Simulation summary

Compound & System & Method & Remark & ΔBE_initial(Hf 4f7/2) vs. substrate peak [eV] \\
\hline
hydroxylated monoclinic HfO2(-111), with 2.3 terminal OH and 2.3 bridging OH per nm² & surface Hf atom (bonded to 6 O, and to O of the adsorbate; 1.7 Å below the adsorbate-free surface's top heavy atom; one of 3 alike) beside intact adsorbed dicobalt hexacarbonyl tert-butylacetylene, coverage 0.76 per nm² & r2SCAN ΔSCF on r2SCAN+rVV10 geometries & its lab check passed, but had no case like this; less sure for a transition metal in a compound & 0.22 \\